First-principles data

- LaAgCuZn3 [P-6m2]: DFT-PBEsol (remark: without LO-TO splitting) top zone-centre optical mode 217 cm^-1